DFT results

Within HISS, Zr4TiZn5 (space group P4/mmm) is found to have a calculated Eg of 0.00 eV.
The (10-10) surface of Zr3N (space group R-3c) (8.1 Å film) was studied in r2SCAN+D3(BJ)-ATM, where its near-Fermi-level density of states (DOS, window half-width ≈ 0.2 eV) equals 0.784 states/eV per atom.
An indium dopant on a silicon site (InSi) in CaRhSi (space group P4/nmm) (1 out of 8) was studied in r²SCAN, where its substitutional energy equals 0.89 eV.
Sc6NiZn5 (space group Cmmm) was studied in r²SCAN, where its mean atomic volume equals 18.0 Å^3/atom.
Within HSE, Sr4Ca3 (space group I4/mmm) (remark: doubtful: it includes the strain energy of another functional's geometry) is found to have a formation energy of 0.03 eV/atom.
Within r2SCAN+SOC, a (10-11)-oriented surface of Ti2Ta (space group P6/mmm) (thickness t = 9.1 Å) (remark: doubtful: a label or description may not fit the structure that was computed) is found to have a workfunction of 4.48 eV.
A neutral vacant zirconium site (VZr) (15-fold site) in Zr3InC (space group C2/m) (30-atom supercell, elemental reference states) was studied in PET-OMAD-S (machine-learned potential), where its formation energy equals 4.09 eV.
A neutral Li interstitial in Y3AlO6 (space group R-3) (40-atom cell, from the pure elements) was studied in AM05 (remark: doubtful: it includes the strain energy of another functional's geometry), where its formation energy equals 1.89 eV.
Ba2AuCu (space group Fm-3m) was studied in PET-OMAD-S (machine-learned potential) (remark: without LO-TO splitting), where its highest optical phonon frequency at Γ equals 88 cm^-1.
A lead dopant on a tin site (PbSn) in α-SnO (1 out of 16) was studied in rVV10, where its substitutional energy equals 0.31 eV.
A neutral Sn-on-Pt antisite in Ta6PtSn (space group Pm-3) (32-atom cell) was studied in r²SCAN, where its average nearest-neighbor outward relaxation at the defect site equals 0.024 Å and its displacement d_max of the most displaced host atom equals 0.032 Å.
Within optB86b-vdW, SnTeS4 (space group Pmn21) is found to have a calculated largest energy gap near the Fermi level of 0.612 eV and a calculated gap between the highest occupied and lowest unoccupied levels of 0.612 eV.
Within r²SCAN, a silver dopant on a strontium site (AgSr) in tetragonal perovskite SrHfO3 (1 out of 6) is found to have a unit-cell edge length a of 5.725 Å, a cell length c of 8.292 Å, an average distance from the dopant site to its 8 nearest neighbors of 2.732 Å and a volume change per atom of -0.638 %.
Within r2SCAN+SOC, a (001)-oriented surface of La4YSe5 (space group I4/m) (thickness t = 9.0 Å) (remark: doubtful: it includes the strain energy of another functional's geometry) is found to have a γ_surf of 0.53 J/m^2.
Pb4Ti2ZrSnO12 (space group Fmm2) was studied in HISS+SOC, where its calculated Eg equals 3.79 eV.
Within optB86b-vdW, MgLa2P2 (space group P4/mbm) is found to have a near-Fermi-level density of states (DOS, window half-width ≈ 0.2 eV) of 0.211 states/eV per atom.
Sc3AsSe (space group P21/m) was studied in AM05, where its near-Fermi-level density of states (DOS, window half-width ≈ 0.4 eV) equals 0.771 states/eV per atom.
A (110)-oriented surface of MgCu2SiS2Se2 (space group Fmm2) (thickness t = 13.8 Å) was studied in GGA-PBEsol, where its VBM depth below vacuum equals 5.44 eV.
Within r²SCAN, a platinum dopant on a rhodium site (PtRh) in CuRhSiS4 (space group Imma) (1 out of 4) is found to have a substitutional energy of 1.43 eV.
A (010)-oriented surface of Pb5SnTe6 (space group C2/m) (thickness t = 20.4 Å) was studied in r²SCAN, where its electron affinity (EA) equals 3.92 eV.
Within HSE, an indium dopant on a silicon site (InSi) in YRh4Si2 (space group P42/mnm) (1 out of 8) is found to have a substitutional energy of 2.40 eV.
Within GGA-PBEsol, a (10-10)-oriented surface of IrAl2 (space group P-62m) (thickness t = 12.3 Å) is found to have a workfunction of 4.72 eV.
Within r2SCAN+rVV10, the (100) surface of TaRh (space group Pmma) (13.6 Å film) is found to have a workfunction of 4.53 eV.
Within r²SCAN, Sb substituting for Mo in ZnMoO4 (space group P2/c) (1 in 4) (remark: doubtful) is found to have a substitutional energy of 4.51 eV.